First-principles data

1. GaRhFeZr in F-43m, cubic: HSEsol B0 209 GPa
2. CdGaCsBr6 in P312, trigonal: DFT-PBEsol lowest optical phonon frequency at Γ (imaginary shown as negative) 32.41 cm⁻¹, relative permittivity εr (electronic contribution, averaged over directions) 3.318, directionally averaged long-wavelength refractive index 1.822, linear birefringence (e-ray index minus o-ray index) -0.184
3. CaSiO2S in P4mm, tetragonal: mTASK electron band mass 0.35 m_e
4. AlGa2AsSb2 in I-4m2, tetragonal, uniaxially strained by -2% along [110]: DFT (LDA) density of states within about 0.2 eV of the Fermi energy 0.357 states/eV per atom, E(ε) − E(0) 2.934 meV/atom, uniaxial stress (tension positive) -2.170 GPa